{"formula": "Cr3Ge", "sg": "#65", "xc": "DFT-LDA", "density of states N(E) averaged over approximately EF ± 0.2 eV [states/eV per atom]": 0.891, "average Fermi velocity [10⁵ m/s]": 3.131}
{"formula": "LiCuIn2Se4", "sg": "I-4", "xc": "GGA-PBE", "lowest q = 0 optical phonon frequency ν_opt (minus sign if imaginary) [cm-1]": 58.28}
{"formula": "Cu2SiO4", "sg": "#141", "xc": "SevenNet-l3i5 (machine-learned potential)", "remark": "without LO-TO splitting", "highest Γ-point phonon frequency [cm-1]": 832}
{"formula": "FeRu", "sg": "#123", "case": "uniaxial strain ε = +0.5% along [100]", "xc": "r²SCAN+rVV10", "remark": "doubtful", "density of states N(E) averaged over approximately EF ± 0.2 eV [states/eV per atom]": 1.292, "average Fermi velocity [10⁵ m/s]": 4.564, "E(ε) − E(0) [meV atom⁻¹]": 0.424, "uniaxial stress (+ tensile, − compressive) [GPa]": 2.410}
{"formula": "Pb2Si6C7Ge", "sg": "P3m1", "xc": "optB88-vdW", "remark": "doubtful: it includes the strain energy of another functional's geometry", "ΔEf [eV per atom]": 0.4}
{"formula": "BaSrTi2O6", "sg": "#123", "xc": "GGA-PBEsol", "lowest q = 0 optical phonon frequency ν_opt (minus sign if imaginary) [cm-1]": -142.2}
{"formula": "Sr3Nb2S7", "sg": "#12", "case": "at 1 GPa", "xc": "PET-OMat-S (machine-learned potential)", "cell volume per atom [Å³ per atom]": 24}
{"formula": "MnSe", "sg": "P63/mmc", "case": "at 16 GPa", "xc": "revPBE", "remark": "not the ground state", "computed band gap [eV]": 0.0, "measured": "MnSe (NaCl type, Fm-3m) at ambient pressure: band gap 2.5 eV"}
{"formula": "Li4Mn3O6F", "sg": "#12", "xc": "r2SCAN meta-GGA", "total magnetic moment per atom [Bohr magnetons per atom]": 0.0}
{"formula": "Pb2SeTe", "sg": "#160", "xc": "DFT-LDA", "cell volume per atom [Å³ per atom]": 38}
{"formula": "SnSi7", "sg": "#6", "case": "(100) in-plane biaxial strain of -0.75%", "xc": "GGA-PBE", "lowest q = 0 optical phonon frequency ν_opt (minus sign if imaginary) [cm-1]": 31.48}
{"formula": "ZrTiSi4", "sg": "C2/m", "case": "+1% biaxial strain in the (010) plane", "xc": "GGA-PBEsol", "density of states N(E) averaged over approximately EF ± 0.4 eV [states/eV per atom]": 0.290, "E(ε) − E(0) [meV atom⁻¹]": 2.351, "direction-averaged in-plane stress σip (positive for tension) [GPa]": 2.444}